Calculated properties

vdW-DF-cx gives MnPtBr₆ (R3̄, rhombohedral) a formation energy of -0.86 eV per atom. r2SCAN gives CuSbTe (Pmn2₁, orthorhombic) an electron-phonon coupling constant λ of 0.460 and an electron mean free path (EMFP) at 300 K of 6.842 nm. PBEsol predicts that KSr2Nb3O10 (P4/mmm) has a m_e* of 0.40 mₑ. PBEsol gives Cr₃WSi₈ (C222, orthorhombic) a formation energy of -0.39 eV per atom.